Simulation summary

Task: estimate the r²SCAN result for Al4NP2As (P-4m2, no. 115) (remark: without LO-TO splitting).
Answer: highest zone-center phonon frequency 529 cm-1

Q: What does HISS give for CrTi2 (Cmcm, no. 63)?
A: The volume is 15.1 Å³/atom.

Q: What does r²SCAN give for Pd2Ta5 (I4/mmm, no. 139) (under biaxial strain of +2.4% in the (001) plane)?
A: The density of states within about 0.2 eV of the Fermi level is 0.867 states/eV per atom, the energy relative to the unstrained cell is 15.15 meV/atom and the mean in-plane stress, positive in tension is 5.431 GPa.

Q: What does optB88-vdW give for SrCa2TeSe2 (Cm) (remark: doubtful: it includes the strain energy of another functional's geometry)?
A: The energy of mixing from SrCa2Te3 and SrCa2Se3 in the P-3m1 structure is 24.27 meV/atom.